Simulation summary

- LuTa3O9 (P21/m): r2SCAN meta-GGA cohesive energy with spin-orbit coupling 7.30 eV/atom
- BaCuSb (P63/mmc): HSE06 + SOC undoped Seebeck coefficient with scattering by density of states (300 K) 76 μV/K, undoped Seebeck coefficient with scattering by density of states (600 K) 68 μV/K, undoped Seebeck coefficient with scattering by density of states (900 K) 60 μV/K
- ZrTi2Pt4Sb4 (I-42m): r2SCAN meta-GGA largest shear thickness coupling k2 0.4 %, largest clamped film e31f 0.23 C/m², largest harvesting figure 0.28 GPa
- BaCu(CO3)F2 (P63/m): r²SCAN and HSE06 highest polar longitudinal frequency 1524 cm-1
- Cu2ZrSeS2 (C2/m): r2SCAN meta-GGA electron Frohlich coupling 0.717, electron polaron binding 20 meV, electron polaron mass 0.92 m_e, hole Frohlich coupling 0.607, hole polaron binding 17 meV, hole polaron mass 0.65 m_e
- Na6WP4 (P63mc): r²SCAN + SOC (remark: The undoped crystal's own electrons and holes change the coefficient by 10 μV/K or more up to 10¹⁸ per cm³ at 900 K, and the second set's often at heavier doping and lower temperature too. Those values hang on the gap, and on giving electrons and holes the same relaxation time. r2SCAN usually makes a gap too narrow. HSE06 gives these bands a gap of 1.80 eV) undoped Seebeck coefficient with scattering by density of states (900 K) -331 μV/K
- Ca4TiN4 (P-1), at 300 K: r2SCAN meta-GGA lattice thermal conductivity within one 100 nm grain (a) 3.6 W/(m K), lattice thermal conductivity within one 100 nm grain (b) 3.4 W/(m K), lattice thermal conductivity within one 100 nm grain (c) 3.4 W/(m K)
- Bi4SiTe7 (P-3m1): r²SCAN+rVV10 formation energy -0.17 eV/atom
- MnTi4(PO4)6 (R-3): r²SCAN+U rms displacement at 298 K (Mn, c) 0.071 Å, rms displacement at 298 K (Mn, perpendicular to c) 0.116 Å, rms displacement at 298 K (Ti, c) 0.066 Å, rms displacement at 298 K (Ti, perpendicular to c) 0.068 Å, rms displacement at 298 K (P, c) 0.074 Å, rms displacement at 298 K (P, perpendicular to c) 0.064 Å
- Ca2Sn3O8 (P63mc): r2SCAN meta-GGA (remark: signs depend on the cell's orientation) Pockels coefficient (r33) 2.38 pm/V, Pockels coefficient (r13) -0.28 pm/V, Pockels coefficient (r51) -0.22 pm/V
- CrWO3 (P21/c): r²SCAN+U mean phonon frequency (Cr) 288 cm-1, mean phonon frequency (W) 164 cm-1, mean phonon frequency (O) 451 cm-1
- MgSnAsP (Cc), hole carriers: r²SCAN + SOC highest power factor over relaxation time (300 K) 11 ×10¹⁰ W/(m K² s), highest power factor over relaxation time (600 K) 37 ×10¹⁰ W/(m K² s), highest power factor over relaxation time (900 K) 61 ×10¹⁰ W/(m K² s)
- P2S7 (P21/c), hole carriers: HSE06 + SOC highest power factor over relaxation time (300 K) 7.8 ×10¹⁰ W/(m K² s), highest power factor over relaxation time (600 K) 11 ×10¹⁰ W/(m K² s), highest power factor over relaxation time (900 K) 12 ×10¹⁰ W/(m K² s)
- thorium oxide selenide (P4/nmm), negative charge carriers (e⁻): HSE06 + SOC highest power factor over relaxation time (300 K) 3.1 ×10¹⁰ W/(m K² s), highest power factor over relaxation time (600 K) 8.5 ×10¹⁰ W/(m K² s), highest power factor over relaxation time (900 K) 15 ×10¹⁰ W/(m K² s)
- BiAlO3 (R3m), hole carriers: HSE06 + SOC Seebeck coefficient at 300 K (doping 1e+18 per cm³) 612 μV/K, Seebeck coefficient at 300 K (doping 1e+19 per cm³) 417 μV/K, Seebeck coefficient at 300 K (doping 1e+20 per cm³) 248 μV/K, Seebeck coefficient at 300 K (doping 1e+21 per cm³) 125 μV/K
- MgHgO2 (R-3m), at 300 K: r2SCAN meta-GGA lattice thermal conductivity (a) 18 W/(m K), lattice thermal conductivity (b) 18 W/(m K), lattice thermal conductivity (c) 29 W/(m K)